Simulation summary

Crystal  Symmetry  Functional  Calculated band gap [eV]
Cs₃Zn₂W₂Cl₁₃  Cm  r2SCAN+U+rVV10  3.89
CsTaS₃  Pna2₁  HSE06  1.15
Cs₅S₂Cl  P2₁/c  HSE06  3.08
Na₃InCl₆  P3̄1c  HSE06  5.38
La₂Pt₃Al  R3̄m  PBE  0.00
Rb₄RaAs₂  I2₁2₁2₁  r2SCAN+rVV10  0.73
PbNiO3  R3c  HSE06  1.20
Sc₄Zr₃S₁₂  P2/m  HSE06  1.63
ZrTeO₄F₂  P1  r²SCAN  3.26
CoVO3  Cmcm  HSE06  3.48
K₃Li₂AuTe₃  P6₃/mmc  PBE  0.00
LiMnSe₂  P3m1  HSE06  0.00